Crystal; Case; Theory; Einstein frequency along the stiffest axis (all other atoms fixed) [cm^-1]; Einstein wavenumber along the intermediate principal axis (all other atoms fixed) [cm^-1]; Einstein-oscillator wavenumber ν̃_E for one atom vibrating along its axis of smallest force constant in an otherwise rigid lattice [cm^-1]
AlN; Si–Li defect pair (Si_Al–Li_Al), charge 0, C1 symmetry, atom: the defect's Si, with 4 N as neighbours; r2SCAN; 603; 535; 523